First-principles data

Q: What does DFT-PBEsol give for the Mo-Ag compound Mo₃Ag [#223]?
A: The cell volume per atom is 15.5 Å³/atom.

Task: estimate the DFT-PBEsol result for Au2InAlS2Se2 [C2] (-2% biaxial strain in the (010) plane).
Answer: strain energy 3.535 meV/atom and average in-plane stress (σxx + σyy)/2 (tensile > 0) -1.223 GPa

Q: What does DFT-PBEsol give for potassium gold phosphide (KAuP₂) [#8]?
A: The lowest zone-center optical phonon frequency (negative if imaginary) is 69.01 cm-1.

Task: estimate the DFT-PBEsol result for the Mg-Zn compound MgZn₈ [#139].
Answer: cell volume per atom 14.7 Å³/atom

Task: estimate the rVV10 result for TiPt₂SSe₅ [#156].
Answer: bulk elastic modulus 47 GPa

Task: estimate the PET-OMat-S+D3(BJ) (machine-learned potential) result for barium gallium aluminum telluride (BaGaAlTe₄) [#125].
Answer: cell volume per atom 33.9 Å³/atom

Task: estimate the DFT-PBEsol result for the Mg-Lu-Y-Al compound MgLuYAl [#216].
Answer: bulk elastic modulus 60 GPa

Task: estimate the SevenNet-l3i5 (machine-learned potential) result for the Mo-Al compound MoAl₂ [#65].
Answer: cell volume per atom 15.2 Å³/atom

Q: What does DFT (LDA) give for CrAu2 [Fmmm]?
A: The cell volume per atom is 15.4 Å³/atom.

Q: What does HISS+SOC give for barium gold phosphide (Ba₂AuP) [#225] (+1.5% biaxial strain parallel to (111), zero out-of-plane strain)?
A: The computed band-gap energy is 1.09 eV.

Task: estimate the r2SCAN-L result for Hf₃C₂N [#164].
Answer: enthalpy of formation -1.44 eV per atom

Q: What does HISS give for Na₂YBiTe₃Se [#6] (+1% (010) biaxial strain)?
A: The computed band-gap energy is 2.31 eV.

Task: estimate the PET-OMAD-S (machine-learned potential) result for lithium beryllium phosphide (LiBeP) [#166].
Answer: bulk elastic modulus 68 GPa

Q: What does DFT (LDA) give for diruthenium trisilicide (Ru₂Si₃) [#164]?
A: The DOS near EF (about ±0.2 eV) is 0.509 states/eV per atom.

Task: estimate the DFT-PBEsol result for MgSbSe₂I [#12] (+0.8% strain applied along the [100] axis).
Answer: strain energy 0.218 meV/atom and longitudinal stress in uniaxial tension (+) or compression (−) 0.327 GPa

Task: estimate the PET-OMAD-S (machine-learned potential) result for SrCuGe [P63/mmc].
Answer: enthalpy of formation -0.43 eV per atom

Task: estimate the Tersoff (force field) result for Si₅Ge₃ [#8].
Answer: highest Γ-point phonon frequency of the simulation cell 506.3 cm-1 and mixing enthalpy (reference states: Si and Ge, both in space group P63/mmc) 8.144 meV/atom

Task: estimate the DFT-PBEsol result for barium magnesium bismuth fluoride (BaMgBiF) [#129] (-2% (001) biaxial strain).
Answer: strain energy 4.507 meV/atom and average in-plane stress (σxx + σyy)/2 (tensile > 0) -1.419 GPa

Task: estimate the DFT-HSE06 result for the Ir-Cd compound Ir₅Cd [#123].
Answer: DOS near EF (about ±0.2 eV) 0.656 states/eV per atom, Hill-averaged shear modulus GH 144.2 GPa, VRH-averaged elastic modulus E 370.9 GPa, C11 567.7 GPa, C12 143.4 GPa and C13 190.7 GPa

Task: estimate the DFT-r2SCAN result for Ca3La2 [R-3m] (at 8 GPa).
Answer: a-axis length 3.526 Å, length of lattice vector c 43.55 Å, mass density 4.229 g/cm3, mean nearest-neighbor separation 3.472 Å, minimum distance from Ca to its nearest neighbors 3.526 Å and distance from calcium to the furthest atom in its first coordination sphere 3.585 Å

Task: estimate the r2SCAN+D3(BJ) result for SbP₃S₂Se₄ [#8] (remark: doubtful: the gap is so narrow that the bands may be inverted).
Answer: directionally averaged hole effective mass (harmonic mean) 0.357 mₑ

Task: estimate the DFT-HSE06 result for Mn2SiSe4 [Cmmm].
Answer: cell volume per atom 21.9 Å³/atom

Q: What does PET-OMat-S (machine-learned potential) give for Cs₄Na₂Li₂TeSe₃ [#42]?
A: The bulk elastic modulus is 16 GPa.

Q: What does MS-PBEl give for B19 MoPt (-1.6% (010) biaxial strain)?
A: The cell volume per atom is 14.6 Å³/atom.